DFT results

With DD-r2SCAN, we obtain for a nitrogen–silicon divacancy in beta-Si3N4 (on N bonded to 3 Si at 1.73 Å on average, magnetization 0 μB per cell at charge -1 and 1 μB per cell at charge -2, not the lowest-energy form at charge -1) (remark: a lower electronic state was found; one charge is never the lowest (negative U)) a mass-weighted structural difference ΔQ = (Σ m_i ΔR_i²)^½ between charge states -1 and -2 of 0.78 amu^½ Å and a maximum ionic displacement between the -1 and -2 charge states of 0.10 Å.
With DD-r2SCAN, we obtain for substitutional Cu on the Hf site in monoclinic HfO2 [No. 14] (overall spin moment 2 μB when the defect charge is -1, 1 μB when it is -2, metastable arrangement when it is -2) (remark: the spin is unsure) a mass-weighted structural difference ΔQ = (Σ m_i ΔR_i²)^½ between charge states -1 and -2 of 2.08 amu^½ Å and a maximum ionic displacement between the -1 and -2 charge states of 0.16 Å.